Simulation summary

crystal & space group & case & theory & remark & step-step repulsion coefficient A (in an energy per length of A/w² for terraces of width w) [meV Å] \\
\hline
Rh & Fm$\bar{3}$m, #225 & surface step with line direction [1$\bar{1}$2] on the (110) plane, single-layer height, without reconstruction & DFT (PBEsol) & not checked against measurements; not converged with the slab's thickness or the k-mesh; not resolved from the numerical error & 162 \\
MoSi2 & - & step along [001] on the (110) surface, C11b structure, unreconstructed, one layer high & LDA on rescaled PBEsol geometries & not checked against measurements; fitted to a few narrow terraces & 655 \\
WSi2 & - & step along [3-31] on the (110) surface, C11b structure, unreconstructed, one layer high & LDA on rescaled PBEsol geometries & not checked against measurements; fitted to a few narrow terraces & 476 \\